## Zr5Sn3O16 (#1)
DFT-HSE06 results
remark: doubtful: it includes the strain energy of another functional's geometry
enthalpy of mixing ΔH_mix from the Pbca end members ZrO2 and SnO2: 12.28 meV atom⁻¹

## ZrSn7O16 (#1)
MACE-MPA-0 (machine-learned potential) results
enthalpy of mixing ΔH_mix from the Pbca end members ZrO2 and SnO2: 13.30 meV atom⁻¹